Computed values

| Formula | System | Functional | Remark | Result |
|---|---|---|---|---|
| amorphous Al2O3 between Mo(110) electrodes with 6.2 more O per nm² | Mo atom (bonded to 3 O at 2.18 to 2.40 Å and 7 Mo at 2.63 to 3.29 Å; 3.1 Å from the defect's centre; in the electrode's outer plane) at La on Mo's site (0.6 Å outside the electrode's outer plane) in a stack | PBEsol ΔSCF on r2SCAN geometries | atoms' shifts narrowly missed their lab check; one small model of the interface; the stack has a lower, rebuilt form | Mo 3d5/2 core-electron binding energy (CEBE) from the Fermi level, with one-line calibration to experiment 228.20 eV; Mo 3d core-electron binding energy (CEBE) minus its mean inside the electrode without the defect 0.08 eV; Mo 3d ΔBE (initial-state part, ref. mean BE inside the electrode without the defect) 0.25 eV; final-state contribution to the Mo 3d core-level shift relative to the mean line inside the electrode without the defect -0.17 eV |
| restructured form of amorphous SiO$_{2}$ with F | one impact of a neutral 25 eV Ar atom, incident along the normal, aimed at a point 0.1 Å from the highest atom, which is F, on a line that passes 0.10 Å from F 0.8 Å above the top and 1.02 Å from Si 0.4 Å below the top, slab at 0 K, at the moment of the greatest force on the projectile | PBEsol on r2SCAN geometries | not checked against measurements; one trajectory, not a mean; a learned potential made the glass | relative potential energy (reference: substrate at rest, projectile far from the surface) 9.73 eV |